Q: What does r2SCAN+rVV10 give for Sc4InAl2GaN8 (space group P2/m) (+2% uniaxial strain along [010])?
A: The harmonic mean of the directional hole effective masses is 0.336 m₀.

Task: estimate the r²SCAN result for FeAg2LuO4 (space group C2/m) (remark: doubtful).
Answer: harmonic mean of the directional hole effective masses 1.672 m₀

Q: What does PBEsol+D3(BJ) give for alpha-NaH2N (space group Fddd) (+1.5% uniaxial strain along [001]) (remark: doubtful)?
A: The harmonic mean of the directional hole effective masses is 2.634 m₀.

Task: estimate the GGA-PBE result for TaNaO3 (space group R-3) (remark: doubtful).
Answer: harmonic mean of the directional hole effective masses 3.458 m₀

Task: estimate the DFT-LDA result for Ge3N4 (space group I-43d) (+2.4% uniaxial strain along [110]) (remark: doubtful).
Answer: harmonic mean of the directional hole effective masses 1.470 m₀

Task: estimate the rev-vdW-DF2 result for SnS (space group Cmce).
Answer: harmonic mean of the directional hole effective masses 0.218 m₀
Experimentally, SnS (orthorhombic, Pnma) has a hole mass of 0.95 m_e (density-of-states).

Q: What does GGA-PBEsol give for Al4GaAs5 (space group R3m)?
A: The harmonic mean of the directional hole effective masses is 0.193 m₀.

Task: estimate the DFT-LDA result for sphalerite (ZnS) (+2.4% biaxial strain in the (001) plane, other dimensions held).
Answer: harmonic mean of the directional hole effective masses 0.337 m₀, energy relative to the unstrained structure 12.01 meV per atom and average in-plane stress (σxx + σyy)/2 (tensile > 0) 4.075 GPa
In experiments on unstrained ZnS (zincblende, F-43m), the hole mass is 0.59 m_e (300 K).

Task: estimate the DFT-LDA result for YLaMgO4 (space group I4mm) (remark: doubtful).
Answer: harmonic mean of the directional hole effective masses 1.455 m₀

Task: estimate the PBE+D3(BJ)-ATM result for Hf2SrBaO6 (space group P4/mmm) (+2% uniaxial strain along [010]) (remark: doubtful).
Answer: harmonic mean of the directional hole effective masses 1.326 m₀

Task: estimate the r²SCAN result for Zn3S2Se (space group P3m1) (+1.5% biaxial strain in the (0001) plane).
Answer: harmonic mean of the directional hole effective masses 0.429 m₀, energy relative to the unstrained structure 4.038 meV per atom and average in-plane stress (σxx + σyy)/2 (tensile > 0) 2.164 GPa

Q: What does rSCAN give for Lu2BeP2S (space group P-6m2)?
A: The harmonic mean of the directional hole effective masses is 0.426 m₀.

Task: estimate the r²SCAN result for HfSn2SiO8 (space group Pmmm) (-1% biaxial strain in the (001) plane).
Answer: harmonic mean of the directional hole effective masses 2.065 m₀, energy relative to the unstrained structure 4.977 meV per atom and average in-plane stress (σxx + σyy)/2 (tensile > 0) -6.775 GPa

Task: estimate the rSCAN result for InAlScYN4 (space group Cm) (+2.4% uniaxial strain along [001]) (remark: doubtful).
Answer: harmonic mean of the directional hole effective masses 0.573 m₀

Q: What does r²SCAN give for Ge3SiO8 (space group C2/m) (-2.4% uniaxial strain along [001], other dimensions held)?
A: The harmonic mean of the directional hole effective masses is 1.288 m₀, the energy relative to the unstrained structure is 6.566 meV per atom and the uniaxial stress σ (positive in tension) is -9.112 GPa.

Q: What does DFT-LDA give for Pb2Cs2Cl3Br3 (space group Cm) (-0.8% biaxial strain in the (100) plane)?
A: The harmonic mean of the directional hole effective masses is 0.170 m₀, the energy relative to the unstrained structure is 0.544 meV per atom and the average in-plane stress (σxx + σyy)/2 (tensile > 0) is -0.257 GPa.

Task: estimate the PBE+D3 result for a sheet of Bi3SbS3Te3 (+2% biaxial strain in its plane) (remark: doubtful).
Answer: harmonic mean of the directional hole effective masses 1.157 m₀

Task: estimate the GGA-PBEsol result for CuLi2KO2 (space group I4mm) (remark: doubtful).
Answer: harmonic mean of the directional hole effective masses 2.286 m₀

Task: estimate the r²SCAN result for Sc5GaN6 (space group C2/m).
Answer: harmonic mean of the directional hole effective masses 0.373 m₀

Task: estimate the GGA-PBEsol result for YSc2InN4 (space group P2/m) (+2.4% biaxial strain in the (001) plane).
Answer: harmonic mean of the directional hole effective masses 0.372 m₀, energy relative to the unstrained structure 17.48 meV per atom and average in-plane stress (σxx + σyy)/2 (tensile > 0) 9.305 GPa

Q: What does GGA-PBEsol give for PbBaN2C2S2Cl2 (space group Pm) (-0.8% uniaxial strain along [010]) (remark: doubtful)?
A: The harmonic mean of the directional hole effective masses is 0.955 m₀.

Q: What does GGA-PBEsol give for Mg2GeSiO6 (space group R3)?
A: The harmonic mean of the directional hole effective masses is 2.250 m₀.

Q: What does r2SCAN+rVV10 give for Sn2SrCaO6 (space group I-42m) (remark: doubtful)?
A: The harmonic mean of the directional hole effective masses is 1.601 m₀.

Task: estimate the GGA-PBE result for Nb2NaKO6 (space group R3m) (remark: doubtful).
Answer: harmonic mean of the directional hole effective masses 1.658 m₀